r²SCANh predicts that layered hexagonal MoMgN₂ has a magnetization M of 0.00 μB per atom. DFT (r2SCAN) predicts that Ba₂C₆O in No. 164 has a bulk elastic modulus of 113 GPa. DFT (r2SCAN) gives AlCoFe₆ in No. 123 a density of 7.37 g/cm^3, a formation energy ΔEcp relative to the most competing phases of 23 meV atom⁻¹, a cohesive energy Ec of 4.68 eV/atom and a density of states at the Fermi level of 0.39 per eV per atom. DFT (r2SCAN) gives the (001) surface of TaW2Al in P4/nmm an E_surf of 1.00 J/m^2.